{"compound": "PdSnSe4", "space_group": "P2/m", "system": "atomically thin sheet, layer count 1", "method": "HSE06+D3(BJ)", "calculated electronic band gap [eV]": 1.18}
{"compound": "AgP2VS6", "space_group": "P2/c", "system": "atomically thin sheet, 2-layer-thick film", "method": "HSE06+D3(BJ)", "remark": "not the ground state", "largest single-site spin moment (m_max) [μB]": 1.856}
{"compound": "Sr2Ca2Si3GeN4", "space_group": "Pm", "method": "GGA-PBEsol", "remark": "doubtful: the cell and its end members may not have kept one structure", "formation energy referenced to the P21/m phases of SrCaGe2N2 and SrCaSi2N2 [meV/atom]": 10.63}
{"compound": "LaTiAlGe2", "space_group": "I-4m2", "system": "neutral missing Ti atom (VTi), relative to the pure elements, supercell of 25 atoms", "method": "MACE-MPA-0 (machine-learned potential)", "defect formation energy [eV]": 1.39}
{"compound": "Zn2Cr3O8", "space_group": "C2/m", "method": "MACE-MPA-0 (machine-learned potential)", "cell volume per atom [Å³ per atom]": 11.1}
{"compound": "tetragonal SrCuO2", "system": "Al substituting for Cu (AlCu), Al doping level: 25%", "method": "GGA-PBEsol", "remark": "doubtful: the average over energy may be far from the value at the Fermi level itself, and can even change the other way", "density of states N(E) averaged over approximately EF ± 0.4 eV [states/eV per atom]": 0.133}
{"compound": "ZrW4Mo5", "space_group": "P4/mmm", "system": "(110) surface, 6.7 Å film", "method": "PET-MAD-S 1.6 (machine-learned potential)", "surface formation energy [J m-2]": 3.04}
{"compound": "Ba2AlTaO6", "space_group": "R-3m", "system": "Cd substituting for Al (site 1 of 2), 1 in 4", "method": "r²SCAN", "lattice constant a [Å]": 5.829, "c lattice constant [Å]": 28.85, "average bond length at the dopant site (6 nearest neighbors) [Å]": 2.247, "per-atom volume change ΔV/V0 [%]": 5.219}
{"compound": "Y2Pt4Al3Ge", "space_group": "P-4m2", "system": "neutral Pt vacancy (site 1 of 3), 30-atom cell", "method": "r²SCAN", "density of states N(E) averaged over approximately EF ± 0.4 eV [states/eV per atom]": 0.437}
{"compound": "Li14MnCuO9", "space_group": "P3", "system": "neutral missing Li atom (VLi) (site 4 of 6), 25-atom simulation cell", "method": "HSE", "density of states N(E) averaged over approximately EF ± 0.4 eV [states/eV per atom]": 0.033, "spin polarisation near the Fermi level [%]": 48.72, "net spin magnetisation per cell [μB]": 3, "largest single-site spin moment (m_max) [μB]": 2.479}
{"compound": "FeZnSnO4", "space_group": "Imma", "system": "neutral H interstitial (H_i), relative to the pure elements, supercell of 28 atoms", "method": "optPBE-vdW", "remark": "doubtful: it includes the strain energy of another functional's geometry", "defect formation energy [eV]": 1.16}
{"compound": "Cr3Si-type Ti3Pt", "system": "Pb substituting for Ti (PbTi), site fraction 1/24", "method": "r2SCAN+SOC", "density of states N(E) averaged over approximately EF ± 0.4 eV [states/eV per atom]": 1.077}